{"formula": "Ga6NP3As2", "sg": "Pm, #6", "xc": "GFN1-xTB (tight binding)", "volume [Å³ per atom]": 21}
{"formula": "FePtPdNi", "sg": "Amm2, #38", "case": "neutral Va_Ni (site 1 of 2), 32 atoms per supercell", "xc": "r2SCAN", "density of states within about 0.4 eV of the Fermi level [states/eV per atom]": 0.599, "spin polarisation near the Fermi level [%]": -49.94, "net spin moment of the cell [μB]": 38.88, "largest spin moment on one atom [μB]": 3.497}
{"formula": "LaIrRhSb2(100) surface", "sg": "P4/nmm, #129", "case": "thickness t = 9.1 Å", "xc": "r2SCAN", "surface energy [J/m²]": 0.9}
{"formula": "Mg2CdHgTe4", "sg": "P3m1", "case": "(11-20) surface, 9.2 Å film", "xc": "HSE06", "electron affinity [eV]": 3.6}
{"formula": "ZrNiCuAl", "sg": "F-43m, #216", "case": "Ag_Cu, on 1 of 8 sublattice sites", "xc": "PBEsol", "substitution energy [eV]": 0.7}
{"formula": "Ge2O3", "case": "free-standing 2D crystal", "xc": "r2SCAN", "electron affinity [eV]": 1.9}
{"formula": "GaAl3N3P", "sg": "Cm", "case": "Si substituting for Al (site 3 of 6), 1 in 12", "xc": "HSE06", "substitution energy [eV]": 2.5}
{"formula": "RuCu3Zn4", "sg": "P4/mmm, #123", "case": "neutral Ru_Cu (site 3 of 3), 32-atom cell, chemical potentials of the pure elements", "xc": "PBEsol", "defect formation energy [eV]": 0.7}
{"formula": "B1 cadmium(II) selenide", "case": "Hg_Cd, on 1 of 16 sublattice sites", "xc": "HSE06", "remark": "doubtful", "density of states within about 0.4 eV of the Fermi level [states/eV per atom]": 0.043}
{"formula": "Hf3S5Te", "sg": "P31m, #157", "case": "free-standing 2D crystal, 1-layer slab", "xc": "HSE06+D3", "electron affinity [eV]": 4.8}
{"formula": "Ti6GaN(11-20) surface", "sg": "R-3, #148", "case": "thickness t = 3.8 Å", "xc": "HSE06", "computed band gap [eV]": 0.0}
{"formula": "Sc8ZrN6", "sg": "R-3, #148", "xc": "HSE06", "density of states within about 0.4 eV of the Fermi level [states/eV per atom]": 0.275}
{"formula": "Ag2AlBO4", "sg": "I-4", "case": "(100) surface, 4.8 Å film", "xc": "r2SCAN+rVV10", "electron affinity [eV]": 3.3}
{"formula": "BaSr4Ca(101) surface", "sg": "P4/mmm, #123", "case": "thickness t = 13.3 Å", "xc": "BEEF-vdW", "computed band gap [eV]": 0.0}
{"formula": "Ti2Pt", "sg": "I4/mmm", "case": "(100) surface, 7.8 Å film", "xc": "HSE06", "remark": "doubtful: it includes the strain energy of another functional's geometry", "surface energy [J/m²]": 2.5}
{"formula": "Mo2Rh2Pt5(100) surface", "sg": "C2/m, #12", "case": "thickness t = 8.2 Å", "xc": "r2SCAN+SOC", "work function [eV]": 5.0}
{"formula": "CsNa2F3(010) surface", "sg": "Immm, #71", "case": "thickness t = 6.9 Å", "xc": "LDA", "electron affinity [eV]": 1.4}
{"formula": "AgAlTe2 (silver aluminum ditelluride)", "sg": "I-42d, #122", "case": "Ni_Ag, on 1 of 8 sublattice sites", "xc": "MACE-MPA-0 (machine-learned potential)", "substitution energy [eV]": 0.8}
{"formula": "TiAuAl", "case": "(11-20)-oriented film, thickness ~9 Å, Cd replacing the outermost Al atoms", "xc": "PBEsol", "work function [eV]": 4.8}
{"formula": "TaNb2Mo8", "sg": "C2/m, #12", "xc": "HSE06", "remark": "doubtful: it includes the strain energy of another functional's geometry", "energy of formation [eV per atom]": -0.1}
{"formula": "TaW3S5Te3", "sg": "Pm", "case": "neutral Ta-on-Te antisite (site 2 of 3), 24-atom cell", "xc": "r2SCAN+rVV10", "mean outward shift of the defect site's first shell of neighbours [Å]": -0.038, "largest shift of a host atom [Å]": 0.235}
{"formula": "Ba2Pd3AuSn4", "sg": "P-4m2, #115", "case": "neutral Va_Sn (site 1 of 3), 30 atoms per supercell", "xc": "r2SCAN+D3(BJ)", "density of states within about 0.4 eV of the Fermi level [states/eV per atom]": 0.536}
{"formula": "CrMoRu6Al4", "sg": "Amm2, #38", "xc": "rev-vdW-DF2", "net moment [μB per atom]": 0.1}
{"formula": "Mg2Ir2Al(010) surface", "sg": "Immm, #71", "case": "thickness t = 11.1 Å", "xc": "PBEsol", "work function [eV]": 4.0}